Q: What does r²SCAN+rVV10 give for the reaction AsH2C(CH3)3(g) + CH3* → AsHC(CH3)3* + CH4(g) (exchange with a surface group; the molecule's H atom bonds to the surface group's C atom, and the rest of the molecule stays on the surface) at a surface Al atom on otherwise bare AlAs(110) (neighbouring As site occupied by H, cell area 1.36 nm²)?
A: The net Bader charge of the reacting C atom at the saddle point is -0.67 e, the net Bader charge of the reacting As atom at the saddle point is -0.03 e and the net Bader charge of the reacting H atom at the saddle point is 0.18 e.